First-principles data

DFT (r2SCAN) run on BaLaTe₄ (2 0 1̄) (space group C2/m, No. 12) finished: E_surf = 0.29 J/m2